First-principles data

- VIn8Bi8Sr7Ba8O48 (space group No. 1): PBEsol formation energy -2.0 eV per atom
- Sn3SrSe4 (space group No. 65): r²SCAN+rVV10 formation energy -0.9 eV per atom
- SnCu32Ba15O32 (space group No. 119): HSE06 formation energy -1.4 eV per atom
- Zn8HgMg7Si16As32 (space group No. 82): r²SCANh formation energy -0.3 eV per atom
- Hg2MgSe2S (space group No. 36): HSE06+D3 formation energy -0.7 eV per atom
- Hf15LiGe16 (space group No. 8), no spin: r2SCAN formation energy -0.6 eV per atom
- Ag24AsP7Se32 (space group No. 8): r²SCANh formation energy -0.2 eV per atom
- In2AgAsSe2 (space group No. 119): HSE06 formation energy -0.5 eV per atom
- Zn8Ti7RuN16 (space group P1): r²SCANh formation energy -0.9 eV per atom
- Pb2Ta2O7 (space group Cmc21): HSE06 formation energy -2.3 eV per atom
- NbSc35Sb18P18 (space group No. 156): r2SCAN formation energy -1.4 eV per atom
- Cu2ZnSnTe2Se2 (space group C2): HSE06 formation energy -0.4 eV per atom
- Au3SmLi2 (space group No. 194): r2SCAN formation energy -0.7 eV per atom
- Ga2Cs2As2O (space group No. 12): r²SCAN+rVV10 formation energy -1.0 eV per atom
- GaZn8TaSi6Sb16 (space group No. 82), no spin: HSEsol formation energy 0.0 eV per atom
- In2SiTe (space group No. 122): r²SCAN+rVV10 formation energy -0.1 eV per atom
- Sn4Na2O9 (space group No. 165): HSE06 formation energy -1.6 eV per atom
- TiZr4Sr23O32 (space group No. 65): r2SCAN formation energy -3.1 eV per atom
- Cu6CeSi2 (space group No. 123): r2SCAN formation energy -0.3 eV per atom
- Ir2LuSi (space group No. 141): r2SCAN formation energy -1.1 eV per atom
- orthorhombic LuLaO3: r²SCAN+rVV10 formation energy -3.8 eV per atom
- ZrAsS (space group No. 71): r²SCAN+rVV10 formation energy -1.4 eV per atom
- LaGe (space group No. 63): r²SCAN+rVV10 formation energy -1.0 eV per atom
- tetragonal WMgSr2O6: HSE06 formation energy -2.8 eV per atom
- Li2Mg2Ag5 (space group I4/mmm): r2SCAN formation energy -0.2 eV per atom
- Sn3RbAs3 (space group No. 62): HSEsol formation energy -0.3 eV per atom
- IrSr3 (space group No. 63): vdW-DF-cx formation energy -0.2 eV per atom
- Ga3O7As (space group No. 160): r2SCAN formation energy -1.8 eV per atom
- CoFeSi2 (space group No. 4): r2SCAN formation energy -0.4 eV per atom
- Mg3P2O8-III: r2SCAN formation energy -2.8 eV per atom; vs expt.: Mg3P2O8 (P21/c): formation enthalpy -3745.1 kJ/mol (single crystal, 298 K)
- Hf15SiO32 (space group No. 1): r2SCAN formation energy -3.7 eV per atom
- ScGa2 (space group Imma): r2SCAN formation energy -0.6 eV per atom